O at the Σ7 (0001) twist boundary in hexagonal close-packed Ru, 1.33 nm² per solute atom / r²SCAN (remark: not checked against measurements) / solute segregation energy at the fracture surface, lowest-energy site of both surfaces, relative to an interstitial site in bulk Ru (negative means attraction to the surface): -4.28 eV
O-segregated Ru(0001)/TaN(0001) coincidence interface, with TaN in the WC prototype and N-terminated, 1 solute per 1.01 nm², 16:13 surface unit cell match, twist angle 13.9°, TaN strain 2.2% and 2.2% / r²SCAN (remark: not checked against measurements; an idealized interface, with no sites tried inside the TaN; the fracture surfaces are metastable) / fracture-surface segregation energy of an interstitial solute relative to bulk Ru, solute on the Ru side (negative if bound): -4.26 eV
N at the coincidence interface of Ru(0001) with Ti-terminated TiN(111), one solute atom per 1.01 nm², matched at 16:13 surface cells, rotated by 13.9°, TiN strained by 0.3% and 0.3% / r²SCAN (remark: not checked against measurements; an idealized interface, with no sites tried inside the TiN; the conductor would break within itself first) / fracture-surface segregation energy of an interstitial solute relative to bulk Ru, solute on the Ru side (negative if bound): -3.13 eV
B at the coincidence interface of Ru(0001) with β-Si3N4(0001), 1 solute per 1.58 nm², 25:3 surface unit cell match, twist angle 30°, Si3N4 strain 2.6% and 2.6% / r²SCAN (remark: not checked against measurements; an idealized interface, with no sites tried inside the Si3N4) / fracture-surface segregation energy of an interstitial solute relative to bulk Ru, solute on the Ru side (negative if bound): -1.22 eV
N impurity at the Ru(0001)/Ti(0001) CSL interface, area per solute 1.01 nm², surface cell ratio 16:13, relative rotation 13.9°, residual Ti strain 2.2% / 2.2% / r²SCAN (remark: not checked against measurements; an idealized interface, with no sites tried inside the Ti; the conductor would break within itself first) / free-surface segregation energy from an interstitial site in bulk Ru (negative if bound) (solute on the Ti fracture surface): -5.04 eV